Simulation summary

Q: What does r²SCAN+rVV10 give for the band of the rock of CH3 bonded to N (mixed with the rock of CH3 bonded to C; the lower in wavenumber of 2 such; 4 modes per cell) at the reacting site before the step O-H* + O-Hf(NEtMe)3* → (O)2Hf(NEtMe)2* + HNEtMe (earlier: Hf(NEtMe)4 binds at O-H and loses NEtMe as HNEtMe) on a-SiO<sub>2</sub> with 4.1 surface OH sites per nm² (1.5 nm² cell) (remark: not checked against measurements; one small patch, and a learned potential made the glass)?
A: The surface-normal component of the infrared intensity per cell is 1.4 km/mol.

Q: What does PBEsol on r²SCAN+rVV10 geometries give for a substrate-free HfO<sub>2</sub> film 5 cation layers thick, cut parallel to the (111) plane of the monoclinic P21/c crystal (with 4 HF taken up on each face per 49 Å² cell) (remark: not checked against measurements)?
A: The surface energy γ (mean of both faces, relative to the crystal and free HF at 0 K) is -0.8 J/m², the energy with respect to the bulk monoclinic (P21/c) phase and isolated HF at 0 K is -252.1 meV per cation and the adsorption energy per HF relative to the bare film (negative if favorable) is -1.693 eV.